We ran MACE-MPA-0 (machine-learned potential) on tetragonal ZrNi2Cu in I4/mmm, No. 139 and found that its Voigt–Reuss–Hill shear modulus is 62.00 GPa, its VRH-averaged elastic modulus E is 164.2 GPa, its single-crystal elastic constant C11 is 209.5 GPa, its single-crystal elastic constant C12 is 116.9 GPa, its single-crystal elastic constant C13 is 134.2 GPa and its single-crystal elastic constant C33 is 216.8 GPa.

We ran PET-OMAD-S (machine-learned potential) on Zn4SeTe3 in I-42m and found that its Voigt–Reuss–Hill shear modulus is 23.74 GPa, its VRH-averaged elastic modulus E is 61.73 GPa, its single-crystal elastic constant C11 is 71.68 GPa, its single-crystal elastic constant C12 is 41.83 GPa, its single-crystal elastic constant C13 is 41.34 GPa and its single-crystal elastic constant C33 is 71.19 GPa.

We ran PBEsol on tetragonal CsLiO in P4/nmm, No. 129 and found that its Voigt–Reuss–Hill shear modulus is 12.28 GPa, its VRH-averaged elastic modulus E is 29.27 GPa, its single-crystal elastic constant C11 is 83.90 GPa, its single-crystal elastic constant C12 is 4.27 GPa and its single-crystal elastic constant C13 is 4.68 GPa.

We ran PET-OMAD-S (machine-learned potential) on Cu2Ga2Se3S in C2 and found that its Voigt–Reuss–Hill shear modulus is 28.67 GPa, its VRH-averaged elastic modulus E is 75.77 GPa, its frequency of the highest optical mode at Γ in the computed cell is 315.9 cm-1, its enthalpy of mixing ΔH_mix from the I-42d end members CuGaSe2 and CuGaS2 is 3.359 meV atom⁻¹, its polycrystalline Poisson's ratio ν (Hill average) is 0.321 and its longitudinal sound speed in the polycrystalline material is 4.495 km s⁻¹.

When rhombohedral In5Ga2As3P4 in R3m, No. 160 is calculated with PBEsol, the Voigt–Reuss–Hill shear modulus is 32.43 GPa, the VRH-averaged elastic modulus E is 83.31 GPa, the single-crystal elastic constant C11 is 112.0 GPa, the single-crystal elastic constant C12 is 42.54 GPa, the single-crystal elastic constant C13 is 36.13 GPa and the single-crystal elastic constant C33 is 126.0 GPa.

We ran r²SCAN+D3(BJ) on triclinic NbIO4F2 in P1, No. 1 and found that its Voigt–Reuss–Hill shear modulus is 24.26 GPa, its VRH-averaged elastic modulus E is 55.65 GPa, its frequency of the highest optical mode at Γ in the computed cell is 928.4 cm-1, its polycrystalline Poisson's ratio ν (Hill average) is 0.147, its longitudinal sound speed in the polycrystalline material is 3.596 km s⁻¹ and its speed of sound (shear waves, polycrystal) is 2.313 km s⁻¹.

We ran PET-OMAD-S (machine-learned potential) on tetragonal MgLi2SnSe4 in I-4, No. 82 and found that its Voigt–Reuss–Hill shear modulus is 12.03 GPa, its VRH-averaged elastic modulus E is 31.99 GPa, its single-crystal elastic constant C11 is 40.34 GPa, its single-crystal elastic constant C12 is 24.11 GPa, its single-crystal elastic constant C13 is 27.80 GPa and its single-crystal elastic constant C33 is 43.20 GPa.

We ran PBEsol on orthorhombic SrAg2GeS4 in I222, No. 23 and found that its Voigt–Reuss–Hill shear modulus is 18.00 GPa, its VRH-averaged elastic modulus E is 48.32 GPa, its polycrystalline Poisson's ratio ν (Hill average) is 0.342, its longitudinal sound speed in the polycrystalline material is 3.947 km s⁻¹ and its speed of sound (shear waves, polycrystal) is 1.933 km s⁻¹.

When rhombohedral Ca2RuZn3 in R-3m, No. 166 is calculated with PET-MAD-S 1.6 (machine-learned potential), the Voigt–Reuss–Hill shear modulus is 27.89 GPa, the VRH-averaged elastic modulus E is 74.28 GPa, the single-crystal elastic constant C11 is 92.91 GPa, the single-crystal elastic constant C12 is 50.66 GPa, the single-crystal elastic constant C13 is 64.29 GPa and the single-crystal elastic constant C33 is 139.1 GPa.

When Ba2RuInO6 in Fm-3m is calculated with MACE-MPA-0 (machine-learned potential) (remark: not the ground state), the Voigt–Reuss–Hill shear modulus is 69.20 GPa, the VRH-averaged elastic modulus E is 176.5 GPa, the single-crystal elastic constant C11 is 222.7 GPa, the single-crystal elastic constant C12 is 84.75 GPa, the single-crystal elastic constant C44 is 69.35 GPa and the polycrystalline Poisson's ratio ν (Hill average) is 0.275.

We ran MACE-MPA-0 (machine-learned potential) on monoclinic ScIn2AlO6 in C2/m, No. 12 and found that its Voigt–Reuss–Hill shear modulus is 80.33 GPa, its VRH-averaged elastic modulus E is 206.8 GPa, its polycrystalline Poisson's ratio ν (Hill average) is 0.287, its longitudinal sound speed in the polycrystalline material is 6.831 km s⁻¹, its speed of sound (shear waves, polycrystal) is 3.730 km s⁻¹ and its θD from the mean sound velocity is 549.7 K.

We ran PBEsol on K2NiF2Br2 in C2/m and found that its Voigt–Reuss–Hill shear modulus is 12.54 GPa, its VRH-averaged elastic modulus E is 32.36 GPa, its largest local spin magnetic moment μ_spin is 1.487 μB, its polycrystalline Poisson's ratio ν (Hill average) is 0.291, its longitudinal sound speed in the polycrystalline material is 3.400 km s⁻¹ and its speed of sound (shear waves, polycrystal) is 1.847 km s⁻¹.

We ran PET-OMat-S (machine-learned potential) on orthorhombic Gd3Pd5RhIn3 in Imm2, No. 44 and found that its Voigt–Reuss–Hill shear modulus is 17.67 GPa, its VRH-averaged elastic modulus E is 50.03 GPa, its frequency of the highest optical mode at Γ in the computed cell is 141.5 cm-1, its enthalpy of mixing ΔH_mix from the Fm-3m end members GdPd2In and GdRh2In is 8.189 meV atom⁻¹, its polycrystalline Poisson's ratio ν (Hill average) is 0.415 and its longitudinal sound speed in the polycrystalline material is 3.474 km s⁻¹.

We ran EAM (force field) on tetragonal NiCuAl2 in I-4m2, No. 119 (remark: doubtful: it relaxed to a cell whose proportions differ from the given one's by over 8%) and found that its Voigt–Reuss–Hill shear modulus is 29.46 GPa, its VRH-averaged elastic modulus E is 79.41 GPa, its single-crystal elastic constant C11 is 124.4 GPa, its single-crystal elastic constant C12 is 77.50 GPa, its single-crystal elastic constant C13 is 76.51 GPa and its single-crystal elastic constant C33 is 89.47 GPa.

When monoclinic Ba5S4Se in C2/m, No. 12 is calculated with PET-OMat-S (machine-learned potential), the Voigt–Reuss–Hill shear modulus is 23.33 GPa, the VRH-averaged elastic modulus E is 58.60 GPa, the polycrystalline Poisson's ratio ν (Hill average) is 0.256, the longitudinal sound speed in the polycrystalline material is 4.059 km s⁻¹, the speed of sound (shear waves, polycrystal) is 2.324 km s⁻¹ and the θD from the mean sound velocity is 236.4 K.

We ran PET-OMat-S (machine-learned potential) on trigonal CdZn7S5Se3 in P3m1, No. 156 and found that its Voigt–Reuss–Hill shear modulus is 28.32 GPa, its VRH-averaged elastic modulus E is 73.55 GPa, its single-crystal elastic constant C11 is 100.0 GPa, its single-crystal elastic constant C12 is 44.62 GPa, its single-crystal elastic constant C13 is 35.32 GPa and its single-crystal elastic constant C33 is 117.9 GPa.